Ag2Al(100) surface [No. 129] (t_film = 8.6 Å) was studied in r2SCAN+SOC, where its specific surface energy equals 1.03 J/m².

Within r2SCAN+D3(BJ), a sheet of Ta2W2MoS10 [Cm] (1 layer) is found to have a ΔHf of -1.04 eV/atom.

In2TeSe [Cm] was studied in HISS, where its theoretical band gap equals 1.46 eV.

A silver dopant on a hafnium site (AgHf) in Hf2Si [No. 140] (1 out of 16) was studied in HSE06, where its N(E) within ~0.4 eV of EF equals 0.430 states/eV per atom.

A (0001)-oriented slab of Rh2Ni3 (~10 Å slab cut parallel to {111} of the cubic parent structure, with Pt occupying the outermost Ni sites) was studied in PBEsol, where its ⟨dNN⟩ equals 2.543 Å, its distance between the outermost atomic planes equals 8.727 Å and its shortest interatomic distance between a substituted site and the remainder of the film equals 2.778 Å.

Sc6ZnBi2 [No. 189] was studied in LDA, where its N(E) within ~0.4 eV of EF equals 1.382 states/eV per atom.

An iron dopant on a manganese site (Fe_{Mn}) in Zr2VMnGe2 [No. 115] (1 out of 4) was studied in r2SCAN (remark: doubtful), where its substitution energy E_sub equals 0.55 eV.

Within HSE06, a neutral scandium vacancy (VSc) in La2Sc2Ge2N [No. 139] (supercell of 35 atoms) is found to have a N(E) within ~0.4 eV of EF of 0.360 states/eV per atom.

A neutral silver vacancy (VAg) in Pd5AuAg2 [No. 55] (supercell of 32 atoms) was studied in HISS, where its N(E) within ~0.4 eV of EF equals 0.551 states/eV per atom.

A nickel dopant on a copper site (NiCu) in AgCuHgGeS4 [No. 82] (1 out of 4) was studied in LDA (remark: doubtful: it includes the strain energy of another functional's geometry), where its substitution energy E_sub equals 0.44 eV.

Within r2SCAN, Sc substituting for Ir in B2 IrAl [Pm-3m] (12.5% Sc) is found to have a lattice constant a of 3.030 Å, an avg. dopant–NN distance (8 neighbors) of 2.682 Å and a change in cell volume per atom of 3.778 %.

Within PBEsol, Re2Pd5Cu [No. 139] is found to have a lattice constant a of 5.432 Å, a lattice constant c of 7.659 Å, a density of 14.23 g/cm^3, a ⟨dNN⟩ of 2.712 Å and a mean Re–neighbor distance (12 nearest neighbors) of 2.713 Å.